Calculated properties

LAK on r²SCAN geometries gives an O atom (bonded to 2 In and 1 Ga; 3.12 Å from the defect) at an O vacancy (charge 0; the missing O was bonded to 3 In and 1 Ga; nearest metals Ga at 1.7 Å, In at 2.0 Å, In at 2.5 Å, In at 2.7 Å and In at 3.2 Å) in amorphous indium gallium oxide with an atomic In:Ga ratio of 1:1 (remark: such values missed their lab check; a learned potential made the glass; it may ionize in a larger cell) a quadrupole coupling C_Q of ¹⁷O of 5.27 MHz.
r²SCAN ΔSCF predicts that an O atom (neighbours In at 2.06 Å (which has 6 O), In at 2.09 Å (5 O), In at 2.09 Å (5 O); 2.43 Å from the defect) at an O vacancy holding two H (charge 0; as two H on metals; the missing O was bonded to 4 In; nearest metals In at 1.8 Å, In at 2.4 Å, In at 2.5 Å, In at 3.1 Å and In at 3.7 Å) in amorphous In2O3 (remark: not checked against measurements; a learned potential made the glass) has a core-level O 1s binding-energy shift (relative to its element's mean in the defect-free film) of -0.15 eV.